Computed values

Mn₂PtCu (I-4m2)
functional: r2SCAN
compression modulus: 145 GPa